diamond cubic Si in Fd-3m, Re on Si's site, charge -1, atom: Si with 1 Re at 2.34 Å and 3 Si at 2.36 Å, 2.3 Å from the defect; r2SCAN ΔSCF (remark: such values missed their lab check; one k-point can split like atoms by about 0.3 eV; the frozen core may make Si's shifts 10 to 20% too large); core-level Si 2p binding-energy shift (relative to the perfect crystal) -0.83 eV; initial-state part of the Si 2p shift (relative to the perfect crystal) -0.83 eV; final-state (screening) part of the Si 2p shift (relative to the perfect crystal) 0.00 eV